Simulation summary

| compound | system | theory | remark | solute binding energy relative to a substitutional site in bulk HfO2, negative if bound [eV] |
|---|---|---|---|---|
| substitutional Si replacing Hf at the monoclinic HfO2 (110) twin boundary | substituting for Hf 1.8 Å from the boundary plane, charge state 0, 1 solute per 1.15 nm² | DFT (r2SCAN) | not checked against measurements | -0.38 |